Calculated properties

SiO<sub>2</sub>-on-silicon system with (001) substrate orientation, Si atom (bonded to 4 Si at 2.35 to 2.36 Å; 8.8 Å into the Si from the interface) in a stack by r2SCAN ΔSCF on HSE06 geometries (remark: atoms' shifts narrowly missed their lab check; one small model of the interface; the frozen core made Si's shifts 12% too large in test molecules) -> Si 2p chemical shift from the average binding energy in the bulk-like region of the elemental Si 0.00 eV